First-principles data

Within r²SCAN, BaSrLa2O4 [P4/mmm] is found to have an optical transmission window width above the lowest-energy plasmon of 0.00 eV, an energy width of the hyperbolic regime of 0.00 eV, a C* (CIE L*C*h) of 39, a lightness L* of 54, an a* value of 33 and a b* of 20.
Within r²SCAN, K4Bi2O [I4/mmm] is found to have an optical transmission window width above the lowest-energy plasmon of 0.00 eV, an energy width of the hyperbolic regime of 1.05 eV, a C* (CIE L*C*h) of 16, a lightness L* of 80, an a* value of -3 and a b* of 16.
Within r²SCAN, tetragonal Ca1 Te2 Y1 [P4/mmm] is found to have an optical transmission window width above the lowest-energy plasmon of 0.00 eV, an energy width of the hyperbolic regime of 0.00 eV, a C* (CIE L*C*h) of 24, a lightness L* of 38, an a* value of -3 and a b* of -23.
Within r²SCAN, rhombohedral Ca3 S5 Sc2 [R3̄m] is found to have an optical transmission window width above the lowest-energy plasmon of 0.00 eV, an energy width of the hyperbolic regime of 0.28 eV, a C* (CIE L*C*h) of 8, a lightness L* of 36, an a* value of 7 and a b* of 2.
Cu24MgAl7S32 [Cmm2] was studied in r²SCAN, where its optical transmission window width above the lowest-energy plasmon equals 0.39 eV, its energy width of the hyperbolic regime equals 0.00 eV, its C* (CIE L*C*h) equals 35, its lightness L* equals 31, its a* value equals 35 and its b* equals -4.
Within r²SCAN, Sr3C6F5 [P-6m2] is found to have an optical transmission window width above the lowest-energy plasmon of 1.59 eV, an energy width of the hyperbolic regime of 2.01 eV, a C* (CIE L*C*h) of 82, a lightness L* of 71, an a* value of 8 and a b* of 81.
Within r²SCAN, tetragonal B2 C2 Y1 [P4/mbm] is found to have an optical transmission window width above the lowest-energy plasmon of 0.00 eV, an energy width of the hyperbolic regime of 0.13 eV, a C* (CIE L*C*h) of 18, a lightness L* of 57, an a* value of 16 and a b* of 8.
MgPtSn [F-43m] was studied in r²SCAN, where its optical transmission window width above the lowest-energy plasmon equals 0.00 eV, its energy width of the hyperbolic regime equals 0.00 eV, its C* (CIE L*C*h) equals 39, its lightness L* equals 90, its a* value equals -7 and its b* equals 39.